[hybrid DFT (HSE06)] Ta2Si (I4/mcm), K substituting for Ta, 1 in 16: substitution energy = 6.40 eV
[DFT (r2SCAN)] Ti-Ru-Al compound TiRu3Al2 (P4/mmm, No. 123): formation energy = -0.79 eV per atom
[HISS] lead tin sulfide PbSnS2 (P21/c, No. 14), sheet, 2-layer slab: ionization energy = 4.83 eV
[r²SCAN+D3(BJ)] Sc5SiS5 (C2/m, No. 12), (100) slab, 11.0 Å thick layer: surface energy = 1.79 J/m²
[SevenNet-l3i5 (machine-learned potential)] SrAg2GeS4 (Pmn21), (010) surface, 13.0 Å film: surface energy = 0.12 J/m²
[hybrid DFT (HSE06)] yttrium iridium silicide Y2IrSi2 (C2/m, No. 12), rhodium substituting for iridium (RhIr), 1 out of 6 (remark: doubtful: it includes the strain energy of another functional's geometry): substitution energy = -0.13 eV
[DFT (LDA)] yttrium silver silicide Y3Ag2Si4 (C2/m, No. 12), (010) slab, 4.2 Å thick layer: calculated band gap = 0.00 eV
[DFT (PBEsol)] Ti-Pd-Al compound TiPdAl (P63/mmc, No. 194), (10-10) slab, 7.7 Å thick layer: work function = 4.89 eV